* orthorhombic SrBi2Ta2O9 (100) on top of orthorhombic Bi2TeO6 (010): r2SCAN+rVV10 with HSE06 band edges valence offset (film less substrate) 0.12 eV, conduction offset (film less substrate) 0.89 eV